## SnGe2O6 [Ima2], on the lattice of SnSi2O6
rigid-ion Morse (force field) results
lowest optical phonon at the zone centre (negative if imaginary): -84.57 cm⁻¹

## orthorhombic SiO$_2$ [Ibam, no. 72]
PBEsol results
lowest optical phonon at the zone centre (negative if imaginary): -41.20 cm⁻¹
mean electronic relative permittivity: 2.423
long-wavelength refractive index (mean over directions): 1.556
experiment: SiO2 (amorphous): electronic permittivity = 2.13; SiO2 (quartz): refractive index = 1.544 (white light)

## orthorhombic Ge$_7$C [Amm2, no. 38], (001) in-plane biaxial strain of -1.6%
PBEsol results
lowest optical phonon at the zone centre (negative if imaginary): 47.78 cm⁻¹

## NbTe [P-6m2]
r2SCAN results
lowest optical phonon at the zone centre (negative if imaginary): 226.8 cm⁻¹

## HfRh3B [Pm-3m]
HSE06 results
lowest optical phonon at the zone centre (negative if imaginary): 103.7 cm⁻¹

## Pb4CdS4Se [R3m]
SevenNet-l3i5 (machine-learned potential) results
lowest optical phonon at the zone centre (negative if imaginary): 26.28 cm⁻¹

## cubic MgHf$_3$C [Pm$\bar{3}$m, no. 221]
LDA results
lowest optical phonon at the zone centre (negative if imaginary): 129.6 cm⁻¹

## tetragonal NbNi [P4/nmm, no. 129]
HISS results
lowest optical phonon at the zone centre (negative if imaginary): 174.1 cm⁻¹

## Al4GaInN3P3 [No. 8], +3% uniaxial strain along [100], other dimensions held
r2SCAN results
lowest optical phonon at the zone centre (negative if imaginary): 96.63 cm⁻¹

## AlCl3 [No. 148], at 3 GPa
LDA results
lowest optical phonon at the zone centre (negative if imaginary): 133.7 cm⁻¹

## tetragonal MoRu$_2$Si [P4/mmm, no. 123]
LDA results
lowest optical phonon at the zone centre (negative if imaginary): 143.8 cm⁻¹

## MgBi2O6 [P42/mnm], +3% uniaxial strain along [001], other dimensions held
PBEsol results
lowest optical phonon at the zone centre (negative if imaginary): 66.16 cm⁻¹

## Ag2PbBr4 [C2/m], +1.5% biaxial strain in the (010) plane, other dimensions held
GFN1-xTB (tight binding) results
remark: doubtful: it relaxed to a cell whose proportions differ from the given one's by over 8%
lowest optical phonon at the zone centre (negative if imaginary): 32.57 cm⁻¹

## C49 HfGe$_2$, under uniaxial strain of +1% in the [001] direction
MACE-MPA-0 (machine-learned potential) results
lowest optical phonon at the zone centre (negative if imaginary): 77.81 cm⁻¹

## rhombohedral B$_5$P$_3$AsSb [R3m, no. 160]
MACE-MPA-0 (machine-learned potential) results
lowest optical phonon at the zone centre (negative if imaginary): 75.78 cm⁻¹

## B2 LiPd, (111) in-plane biaxial strain of +3%
HSE06 results
lowest optical phonon at the zone centre (negative if imaginary): 320.6 cm⁻¹

## rhombohedral Sr$_2$PdAg [R3m, no. 160]
r2SCAN results
lowest optical phonon at the zone centre (negative if imaginary): 65.02 cm⁻¹

## tetragonal Ru$_5$Ni [P4/mmm, no. 123], cell parameters taken from Fe$_5$Ni
HSE06 results
lowest optical phonon at the zone centre (negative if imaginary): 106.3 cm⁻¹

## trigonal NiPd$_3$In$_2$ [P$\bar{3}$m1, no. 164]
PBEsol results
lowest optical phonon at the zone centre (negative if imaginary): 66.52 cm⁻¹

## tetragonal Y$_4$InZn [P4/mmm, no. 123]
PBEsol results
lowest optical phonon at the zone centre (negative if imaginary): 65.84 cm⁻¹

## orthorhombic VWPt2 [Cmmm, #65]
HSE06 results
lowest optical phonon at the zone centre (negative if imaginary): 70.48 cm⁻¹

## monoclinic Si$_3$C$_2$ [Cm, no. 8], (001) in-plane biaxial strain of +0.8%
PBEsol results
lowest optical phonon at the zone centre (negative if imaginary): 154.2 cm⁻¹

## hexagonal Ta$_2$WN$_3$ [P$\bar{6}$2c, no. 190], cell parameters taken from Ta$_2$NbN$_3$
r2SCAN results
lowest optical phonon at the zone centre (negative if imaginary): 105.7 cm⁻¹

## monoclinic Ir$_2$CoNi [C2/m, no. 12]
r2SCAN results
lowest optical phonon at the zone centre (negative if imaginary): 117.8 cm⁻¹